Within HSE06-D3(BJ)//r2SCAN+rVV10, the reaction O-H* + HfCp(OMe)3 → O-Hf(OMe)3* + CpH (HfCp(OMe)3 = (cyclopentadienyl)trimethoxohafnium) at a full inhibitor layer of acetic acid (bound by AcOH + OH* → C2H3O2* + H2O; 6.7 per nm²), less one molecule per cell, on amorphous HfO2 with 6.7 OH per nm² (1.19 nm² cell) (remark: not checked against measurements; a surface atom is drawn up, over an unknown barrier; an unconfirmed saddle; one patch of a glass that a learned potential made) is found to have a transition-state energy (relative to the separated reactants) of 0.95 eV, an activation barrier (from the adsorbed state) of 1.78 eV and a shift of the transition-state energy by the inhibitor (inhibited less uninhibited surface, each at its best site) of 2.55 eV.
The reaction Ru(tmm)(CO)3 → Ru(tmm)(CO)2* + CO* (Ru(tmm)(CO)3 = tricarbonyl(trimethylenemethane)ruthenium) at a full inhibitor layer of diethyl sulfide (bound by Et2S → C2H5S* + C2H5*; 2.2 per nm²) on bare TiN(100) surface (in-plane cell area 1.78 nm²) was studied in optB88-vdW//r2SCAN+rVV10 (remark: not checked against measurements; a higher saddle may lie on the way; an unconfirmed saddle; other bonds change too), where its transition-state energy (relative to the separated reactants) equals 0.93 eV, its activation barrier (from the adsorbed state) equals 1.98 eV and its shift of the transition-state energy by the inhibitor (inhibited less uninhibited surface, each at its best site) equals 1.50 eV.
Within transition-state theory on optB88-vdW//r2SCAN+rVV10, the reaction [C4H7O]* + MoF6 → F* + [C4H7O]MoF5* at a full inhibitor layer of butanal (bound by butanal → C4H7O* + ½ H2; 4.0 per nm²) on bare W(110) (1.48 nm² cell, gas at 10 Pa) (remark: not checked against measurements; from a constrained structure, not a true saddle; the adsorbed precursor is ionized, so this holds only at about one per cell; the top may be a constrained point on the way into the layer; with estimated vibrations) is found to have a Arrhenius activation energy of the reaction from the adsorbed state (400 °C) of 0.74 eV, a log10 of the rate constant of the reaction from the adsorbed state in s⁻¹ (400 °C) of 6.5 and a log10 of the forward rate per site in s⁻¹, ignoring the reverse reaction (400 °C) of 2.8.
The reaction HfCp(NMe2)3 → C11H22HfN3* + H* (by C-H scission; HfCp(NMe2)3 = (cyclopentadienyl)tris(dimethylamido)hafnium) at a full inhibitor layer of benzenethiol (bound by PhSH → C6H5S* + ½ H2; 1.9 per nm²), less one molecule per cell, on bare Ru(0001) (1.57 nm² cell) was studied in rev-vdW-DF2//r2SCAN+rVV10 (remark: not checked against measurements; an unconfirmed saddle; the inhibitors move aside, over an unknown barrier), where its transition-state energy (relative to the separated reactants) equals -1.07 eV, its activation barrier (from the adsorbed state) equals 0.42 eV and its shift of the transition-state energy by the inhibitor (inhibited less uninhibited surface, each at its best site) equals 1.26 eV.